formula; method; remark; result
Mg diffusion in bulk hcp Ru; DFT-r2SCAN; this method missed its lab check; "energy of the substitutional Mg above the most stable state of Mg there 0.00 eV; energy of the pair of substitutional Mg and a vacancy on Ru sites above the most stable state of Mg there 2.55 eV"
intergranular diffusion of Mg along the Σ5 (210)[001] symmetrical tilt boundary in fcc Ir; DFT-PBEsol; the same calculation in r2SCAN missed its lab check; "energy of the substitutional Mg above the most stable state of Mg there 0.00 eV; energy of the pair of substitutional Mg and a vacancy on Ir sites above the most stable state of Mg there 0.77 eV; energy of the Mg interstitial or interstitialcy above the most stable state of Mg there 1.79 eV"